DFT results

Crystal & Case & Method & Remark & Quadrupole interaction constant C_Q of the ⁷¹Ga nucleus [MHz] & η$_Q$ \\
\hline
amorphous Ga2O3 & Ga atom (bonded to 5 O; 3.12 Å from the defect) at an O vacancy (charge 0; the missing O was bonded to 3 Ga; nearest metals Ga at 1.6 Å, Ga at 1.6 Å, Ga at 2.7 Å, Ga at 3.1 Å and Ga at 3.6 Å) & r2SCAN & such values missed their lab check; a learned potential made the glass; the sign means little, as η is near 1 & 11.2 & 0.92 \\
amorphous multicomponent oxide with In, Ga and Zn cations in a mole ratio of 1:4:1 & Ga atom (bonded to 5 O; 3.65 Å from the defect) at an O vacancy with one H 2.0 Å away (charge -1; as H on metal; the missing O was bonded to 1 In and 2 Ga; the metals nearest to the vacant site are Ga at 1.5 Å, In at 1.6 Å, Ga at 2.3 Å, Ga at 3.3 Å and Zn at 3.6 Å) & r2SCAN & such values missed their lab check; a learned potential made the glass; metals trap two of the electrons, and in HSE06 such forms are almost never as stable as charge +1 & 23.7 & 0.27 \\